amorphous Ga-Zn oxide (Ga:Zn = 1:1), H that isn't a hydroxyl's at an O vacancy holding one H (charge 0; with one electron trapped on metals) by HSE06 on r2SCAN geometries (remark: not checked against measurements; a learned potential made the glass; such forms are almost never the stable ones; some sites may ionize in a larger cell; some sites aren't minima in HSE06) => isotropic ¹H hyperfine coupling (mean over 33 sites) 59 MHz, isotropic ¹H hyperfine coupling (lowest of 33 sites) -41 MHz, isotropic ¹H hyperfine coupling (highest of 33 sites) 253 MHz, scatter (1σ) of the isotropic ¹H hyperfine coupling (over 33 sites) 62 MHz, isotropic ¹H hyperfine coupling (mean over the 3 sites where it's bonded to 1 Ga) 60 MHz, isotropic ¹H hyperfine coupling (mean over the 9 sites where it's bonded to 2 Ga) 59 MHz
amorphous multicomponent oxide with In, Ga and Zn cations in a mole ratio of 2:1:1, H atom (neighbours Ga at 1.57 Å (which has 3 O), Ga at 1.99 Å (4 O); nearest O at 2.46 and 2.49 Å) at an O vacancy with one H 2.4 Å away (charge 0; as H on metal; the missing O was bonded to 1 In and 2 Ga; the metals nearest to the vacant site are In at 1.8 Å, In at 2.4 Å, Ga at 2.6 Å, Zn at 3.0 Å and Ga at 3.5 Å) by HSE06 on r2SCAN geometries (remark: not checked against measurements; a learned potential made the glass; this form is never the stable one in HSE06) => isotropic ¹H hyperfine coupling 37 MHz, principal ¹H hyperfine value (smallest in size) 33.0 MHz, principal ¹H hyperfine value (middle in size) 34.4 MHz, principal ¹H hyperfine value (largest in size) 43.5 MHz
glassy InGaZnO<sub>4</sub>, H atom (neighbours Zn at 1.65 Å (which has 3 O), Ga at 1.73 Å (3 O); nearest O at 2.48 and 2.84 Å) at an O vacancy holding one H (charge 0; as H on metal; the missing O was bonded to 2 Ga and 1 Zn; nearest metals Ga at 1.7 Å, Ga at 1.8 Å, Zn at 2.0 Å, Zn at 3.8 Å and In at 3.8 Å) by HSE06 on r2SCAN geometries (remark: not checked against measurements; a learned potential made the glass; it may ionize in a larger cell; this form is never the stable one in HSE06) => isotropic ¹H hyperfine coupling 230 MHz, principal ¹H hyperfine value (smallest in size) 226 MHz, principal ¹H hyperfine value (middle in size) 228 MHz, principal ¹H hyperfine value (largest in size) 235 MHz